Simulation summary

At the PBEsol on HSE06 geometries level, the C_Al–Ca_Al complex in α-aluminum oxide (charge +1, spin 1/2, about C1 symmetry, nucleus: O with 3 Al at 1.78 to 1.94 Å, 2.2 Å from the atom with the most spin) (remark: a lower, rearranged state exists) shows an isotropic ¹⁷O hyperfine coupling a of -49.5 MHz, an axial ¹⁷O hyperfine coupling b (A∥ = a + 2b) of -42.2 MHz, a quadrupole coupling eQVzz/h of ¹⁷O of 5.63 MHz and a net spin on the atom (in its Voronoi cell) of 0.263 electrons. According to PBEsol on HSE06 geometries, the N_O–Y_Zr complex in baddeleyite (zirconium dioxide) (charge -1, spin 1/2, on the O site with 4 Zr at a mean 2.21 Å, about C1 symmetry, nucleus: O with 4 Zr at 2.14 to 2.34 Å, 2.62 Å from the atom with the most spin) (remark: this charge is never the stable one) has an isotropic ¹⁷O hyperfine coupling a of -11.4 MHz, an axial ¹⁷O hyperfine coupling b (A∥ = a + 2b) of -7.08 MHz, a quadrupole coupling eQVzz/h of ¹⁷O of -0.80 MHz and a net spin on the atom (in its Voronoi cell) of 0.044 electrons. At the HSE06 level, the S_O–Si_Hf complex in baddeleyite-type hafnia (charge -1, spin 1/2, on the O site with 4 Hf at a mean 2.20 Å, about C1 symmetry, nucleus: O with 1 Si at 1.66 Å and 2 Hf at 2.10 to 2.19 Å, 1.66 Å from the atom with the most spin) (remark: this charge is never the stable one) shows an isotropic ¹⁷O hyperfine coupling a of -50.0 MHz, an axial ¹⁷O hyperfine coupling b (A∥ = a + 2b) of -4.44 MHz, a quadrupole coupling eQVzz/h of ¹⁷O of -3.20 MHz, a field-gradient asymmetry η of 0.74, a net spin on the atom (in its Voronoi cell) of 0.034 electrons and a net s spin on the atom (in its PAW sphere) of 0.005 electrons.